Calculated properties

Zn2(NH2)F3 in P2_1/m by r2SCAN meta-GGA -> r2SCAN electronic dielectric constant 2.48
K3Au3Bi2 in R-3m by r2SCAN meta-GGA -> r2SCAN electronic dielectric constant 11.96
BeV2O6 in I-42d by r2SCAN meta-GGA -> r2SCAN electronic dielectric constant 3.24
TlLaCd2Se4 in P-3m1 by r2SCAN meta-GGA -> r2SCAN electronic dielectric constant 7.19